DFT (LDA) run on OZr3 (R-3c), using the Zr3N cell parameters finished: density of electronic states g(E) within roughly 0.2 eV on either side of the Fermi level = 0.459 states/eV per atom
vdW-DF3-opt1 run on Al3PdSr (I4mm) finished: density of electronic states g(E) within roughly 0.2 eV on either side of the Fermi level = 0.460 states/eV per atom